- Pd2Si in No. 189, K in solid solution, rich limits set by the pure elements or spontaneous vacancies, ignoring other compounds: DFT-r2SCAN (remark: this method missed its lab check; this route is in doubt) activation energy for Pd-vacancy-mediated diffusion at equilibrium under Pd-rich conditions, referenced to the most stable site 3.55 eV, Si-rich equilibrium activation enthalpy of diffusion via V_Pd, with its most stable site as the zero of energy 1.27 eV